crystal	system	theory	remark	result
AlI<sub>3</sub>* → AlI<sub>2</sub>* + I* on Al/Sc-terminated Al<sub>3</sub>Sc(111) with 4.3 preadsorbed N(CH<sub>3</sub>)<sub>2</sub> per nm²	periodic surface cell of 1.16 square nanometres	rev-vdW-DF2	the layer rearranges into a higher form than its reference, and a lower one may exist	stretched Al-I bond length in the TS geometry (bond breaking) 4.28 Å; transition-state imaginary-mode wavenumber with immobile slab atoms, sign dropped 16 cm^-1; q<sub>Bader</sub>(ads) at the TS -0.92 e; ΔE<sub>ZPE</sub>‡ for the forward reaction -0.02 eV
elementary step AlI<sub>3</sub>* → AlI<sub>2</sub>* + I* on NiAl(110) (Al/Ni termination) precovered with 3.0 ethylcyclopentadienyl (EtCp) per nm²	periodic surface cell of 1.64 square nanometres	rev-vdW-DF2	the saddle has no imaginary mode on a rigid slab	stretched Al-I bond length in the TS geometry (bond breaking) 3.68 Å; q<sub>Bader</sub>(ads) at the TS -0.06 e; ΔE<sub>ZPE</sub>‡ for the forward reaction -0.02 eV